Simulation summary

* amorphous In-Ga-Zn oxide (In:Ga:Zn = 1:2:1), Zn atom (bonded to 4 O; 3.45 Å from the defect) at an O vacancy (charge 0; the missing O was bonded to 2 Ga and 1 Zn; nearest metals Ga at 1.6 Å, Ga at 1.9 Å, Zn at 2.6 Å, Ga at 3.0 Å and Ga at 3.1 Å): r2SCAN meta-GGA (remark: not checked against measurements; a learned potential made the glass; with the core hole its sign may differ) initial-state ΔBE(Zn 1s) vs. the Zn mean in the defect-free film 0.05 eV, initial-state Zn 1s core-level binding energy shift relative to the same atom in the defect-free structure 0.09 eV
* a shorted capacitor of tetragonal (P4mm) PbTiO3 (001) on SrO-ended SrRuO3(001) and under Au(001), 17 cation planes thick, ending in TiO2, cubic perovskite SrRuO3 and fcc Au strained to fit the film, abrupt single-domain model, polarized away from the top interface, reached by spontaneous reversal from the opposite polarity: r2SCAN+rVV10 (remark: the same calculation in HSE06 missed its lab check; the top electrode is strained by up to 5.7%; sensitive to the k-mesh; carriers spilled into the film in r2SCAN+rVV10, so barriers and fields reflect a pinned band edge, not the interface) electron barrier Φ$_{e}$ at the interface with negative bound polarization charge 0.94 eV, Φ$_{n}$ (P pointing toward the interface) -0.29 eV, hole injection barrier at the electrode from which the polarization points away 1.02 eV, hole injection barrier at the electrode to which the polarization points 2.26 eV
* β-Si3N4(0001) with 6.0 NH2 and 6.0 NH per nm², reaction B-N-H* + AlCl3 → B-N-AlCl2* + HCl (next cycle's ligand exchange; following N-H* + BCl3 → N-BCl2* + HCl and then N-BCl2* + NH3 → N-BCl(NH2)* + HCl and then N-BCl(NH2)* + NH3 → N-B(NH2)2* + HCl; the grafted B is bonded to one NH of the surface), 1.50 nm² cell: transition-state theory on r2SCAN+rVV10 (remark: this method missed its lab check on barriers; the products lie above the transition state) base-10 logarithm of the forward reaction rate constant (s⁻¹) from the adsorbed complex at 100 °C 3.9, base-10 logarithm of the forward reaction rate constant (s⁻¹) from the adsorbed complex at 200 °C 5.8, base-10 logarithm of the forward reaction rate constant (s⁻¹) from the adsorbed complex at 300 °C 7.1, base-10 logarithm of the forward reaction rate constant (s⁻¹) from the adsorbed complex at 400 °C 8.0
* low-density a-InGaZnO$_{4}$ (ρ = 5.53 g/cm³), O atom (neighbours Ga at 1.94 Å (which has 5 O), In at 2.08 Å (4 O), In at 2.19 Å (6 O); 3.5 Å from the defect) at an O vacancy (charge 0; the missing O was bonded to 2 In and 2 Ga; nearest metals Ga at 1.7 Å, In at 1.8 Å, In at 2.4 Å, Ga at 2.5 Å and In at 3.3 Å), 1 eV broadening, energy scale calibrated to ZnO's measured peak: LAK with a full core hole on r2SCAN geometries (remark: not checked against measurements; a learned potential made the glass) O K-edge XAS peak cross-section (1st of 3 peaks) 1.05 Mb, O K-edge XAS peak cross-section (peak 2 of 3) 0.61 Mb, O K-edge absorption cross section at the 3rd of 3 peaks 0.49 Mb
* gas-phase dissociative ionization e⁻ + SiMe3(tBu) → SiMe2(tBu) + CH3⁺ + 2 e⁻: CCSD(T)//ωB97X-D3(BJ) (remark: not checked against measurements) thermochemical threshold at 0 K 13.74 eV
* atomic fluorine adsorbed on the Al–Co-terminated (110) surface of CoAl, the most weakly bound atom of an adsorbed layer of 10.3 F atoms/nm² (7 per cell), with the others left on the surface, most stable site: rev-vdW-DF2 (remark: magnetic, but relaxed without spin; metastable, as a structure with another adatom moved lies lower) max. host atom displacement (combined effect of all F in the cell) 0.31 Å, host-lattice strain energy per cell due to all F atoms 0.66 eV
* V_O–2H complex near the SiO$_{2}$/4H-SiC(11-20) interface, 0.6 Å into the amorphous SiO2 from interface 1: r2SCAN meta-GGA (remark: one site in one model; one charge is only metastable; the passivant doesn't stay bonded at the defect; the same calculation in HSE06 missed its lab check) (0/-1) charge transition level above the VBM of 4H-SiC 3.69 eV, (0/-2) charge transition level above the VBM of 4H-SiC 3.33 eV
* hydroxylated monoclinic HfO2(-111), with 2.3 terminal OH and 2.3 bridging OH per nm², band of the bend of OH bonded to Hf (one mode per cell) at the reacting site before the step O-H* + TiCl4 → O-TiCl3* + HCl, 1.3 nm² cell: rev-vdW-DF2 (remark: not checked against measurements) surface-normal component of the infrared intensity per cell 20 km/mol
* tetragonal (P42/nmc) HfO2 with uncompensated vacancies on 3.12% of the O sites, clamped to the polar phase's (111) plane at +2% biaxial strain, in its own lowest orientation, Hf32O62 cell: HSE06 on r2SCAN+rVV10 geometries (remark: the same calculation in r2SCAN+rVV10 missed its lab check; the tetragonal cell is distorted, and is tetragonal only on average) energy difference from the polar Pca2_1 film, E − E$_{film}$(Pca2_1) 52.5 meV per formula unit
* H/Si(001)-(2×1) surface, reaction GaCH3(g) + H* → GaH(CH3)* (insertion in a surface bond) at a surface Ge atom next to Ge, 2.36 nm² cell: transition-state theory on rev-vdW-DF2//r2SCAN+rVV10 (remark: not checked against measurements) base-10 logarithm of the forward reaction rate constant (s⁻¹) from the adsorbed complex at 800 °C 9.2, base-10 logarithm of the forward reaction rate constant (s⁻¹) from the adsorbed complex at 1000 °C 9.6
* pristine Ru(0001), band of the symmetric N-C stretch of CH3 bonded to N (4 modes per cell) at the reacting site after the step Ti(NMe2)4 → Ti(NMe2)3* + NMe2*, 1.0 nm² cell: r2SCAN+rVV10 (remark: not checked against measurements; the product may have lower forms) surface-normal component of the infrared intensity per cell 49 km/mol
* YF$_{3}$(s) (space group Pnma), etch reaction YF3(s) + 3 H(Me2amd)(g) → Y(Me2amd)3(g) + 3 HF(g) (Me2amd = N,N'-dimethylacetamidinate): rev-vdW-DF2//r2SCAN+rVV10 (remark: only r2SCAN+rVV10 has a lab check's verdict) overall energy of reaction per atom etched 5.25 eV
* fluorinated w-ZnO(10-10) (11.9 F/nm²), ligand transfer F* + HfCl4 → Cl* + HfFCl3, which hands Cl to a top Zn atom (originally bonded to 4 F and 1 O), 1.34 nm² cell: rev-vdW-DF2//r2SCAN+rVV10 (remark: r2SCAN+rVV10 missed its lab check on barriers; a higher saddle may lie on the way; the saddle may be that of another motion; the surface is metastable, as it has a lower form) E$_{a}$ from the adsorbed state 0.39 eV, E$_{TS}$ relative to the separated reactants -1.22 eV, reverse barrier from the adsorbed products 0.40 eV
* (110) surface of silicon with every outermost atom terminated by a single hydrogen atom, etch step (*Si)(*SiH)2Si(NH2) + HF(g) → (*Si)(*SiH)SiF(NH2) + *SiH2 (HF breaking the Si-Si chain bond), 1.25 nm² cell: RPBE//r2SCAN+rVV10 (remark: not checked against measurements) energy change on adsorption of the intact reactant (negative if bound) -0.34 eV, E(product) − E(separated reactants) 0.52 eV, product energy relative to the separated reactants at the best site found 0.46 eV
* AlSb (space group F-43m), Ga substituting for Al at the Al core of a 90° Shockley partial, Burgers vector 1/6⟨112⟩, line along ⟨110⟩, glide plane (111), core structure: glide set, with the double-period reconstruction, one defect per 17.5 Å of line: HSE06 on r2SCAN geometries (remark: the same calculation in r2SCAN missed its lab check in Si) segregation energy to the dislocation with E$_{F}$ at VBM + 0.37 eV, sign chosen so that positive means attraction 0.20 eV, segregation energy to the dislocation with E$_{F}$ at VBM + 1.15 eV, sign chosen so that positive means attraction 0.19 eV
* Ga-Zn-O in the amorphous phase (Ga:Zn at. ratio 1:2), Ga atom (bonded to 4 O at 1.81 to 1.90 Å), defect-free, quenched sample 6: r2SCAN with semicore states (remark: such values missed their lab check; a learned potential made the glass) nuclear quadrupole coupling constant C_Q of ⁷¹Ga 18.5 MHz
* amorphous ZrSiO4, one Ne atom, at one cell's bottleneck, in a ring of 5 Zr, 4 Si and 9 O atoms, centred 2.06 Å from the nearest atom of the undisturbed glass, closest contact Ne to O 2.34 Å: r2SCAN+rVV10 (remark: not checked against measurements; a learned potential made the glass) activation energy of permeability (peak of the lowest-barrier path across the glass, gas-phase reference) 0.77 eV, activation energy for diffusion, from the most stable site to the top of the easiest path through the glass 0.80 eV, zero-point energy correction to the permeation barrier 0.03 eV
* TMS-functionalized amorphous SiO$_{2}$ with 2.1 O-TMS groups/nm² and 2.1 OH groups/nm², etch step (*O)3Si(OH) + HCl(g) → (*O)3SiCl + H2O(g) (HCl replacing OH), at the Si that starts bonded to O at 1.60, O at 1.61, O at 1.62 and O at 1.65 Å, whose 1.62 Å bond breaks, 1.45 nm² cell: transition-state theory on r2SCAN+rVV10 (remark: this method missed its lab check on barriers; one patch of a glass that a learned potential made; one site of one small amorphous model) log base 10 of the number of barrier crossings per second per open site from the gas at 25 °C and 1 Torr -16.4, log base 10 of the number of barrier crossings per second per open site from the gas at 250 °C and 1 Torr -8.4, log base 10 of the number of barrier crossings per second per open site from the gas at 600 °C and 1 Torr -4.1, log10 k (k in s⁻¹, reaction from the adsorbed state, 25 °C) -11.5, log10 k (k in s⁻¹, reaction from the adsorbed state, 250 °C) -1.4, log10 k (k in s⁻¹, reaction from the adsorbed state, 600 °C) 4.0
* As-doped InP (F-43m, 6.1×10²⁰ cm⁻³, 3.12% of P sites substituted), periodic array of neutral dopants, at the undoped r2SCAN+rVV10 lattice, no spin-orbit coupling: TASK on r2SCAN geometries (remark: the same calculation in HSE06 missed its lab check) calculated dopant-induced band-gap change ΔE$_{g}$ between host-derived band edges -0.020 eV
* diamond (C), Sn$_{C}$–Mg$_{C}$ center, charge +2, spin 1, about C3v symmetry, nucleus: C with 4 C at 1.52 to 1.55 Å, 2.37 Å from the atom with the most spin, mean of 6 alike: r2SCAN on HSE06 geometries (remark: probably depends on the cell's size) Voronoi atomic spin population ρ 0.023 electrons
* polar orthorhombic (Pca21) ZrO2, (101) film at +3% biaxial strain, uniform polarization reversal with the polar and spacer layers swapping roles: r2SCAN meta-GGA (remark: the same calculation in r2SCAN+rVV10 missed its lab check; real films switch at far lower fields) E$_{c}$,int from the path's maximum slope, forward direction 4.9 MV/cm, intrinsic coercive field for backward switching, from the steepest slope of the energy path 4.9 MV/cm
* V_O defect in amorphous In-Ga-Zn oxide, In/Ga/Zn = 3/2/1, 174-atom sample no. 6: r2SCAN meta-GGA (remark: a learned potential made the glass; not checked against measurements; the RPA puts such levels lower in energy) (+2/0) charge transition level below the conduction band minimum, between the most stable site of each charge state -0.59 eV
* MgZn$_{7}$Se$_{8}$ (space group F-43m), point defect Mo$_{Zn}$, an ordered alloy, on the 4b site with 4 Se neighbours at a mean 2.47 Å: DD-RSH-CAM highest thermodynamically stable charge state 2 e, lowest stable charge state q -1 e
* the reaction Cu(hfac)(cod)(g) + 8/3 NH3(g) → Cu(s) + cod(g) + 3/2 C2H2(g) + 2 CO(g) + 4/3 N2(g) + 6 HF(g), cod: 1,5-cyclooctadiene, hfac: hexafluoroacetylacetonate: r2SCAN+rVV10//rev-vdW-DF2 (remark: this method missed its lab check, putting depositions too far uphill) reaction energy (electronic) 5.64 eV, reaction free energy at 200 °C with each gas at 1 bar -1.09 eV, reaction free energy at 300 °C with each gas at 1 bar -2.34 eV, reaction free energy at 400 °C with each gas at 1 bar -3.60 eV